Simulation summary

At the r2SCAN meta-GGA level, CaCu2P2 [I4/mmm] shows an atomic volume of 15.5 Å³/atom.
At the GGA-PBE level, V3B2S2 [P-3m1] shows a shear modulus G of 158 GPa and a modulus of elasticity of 376 GPa.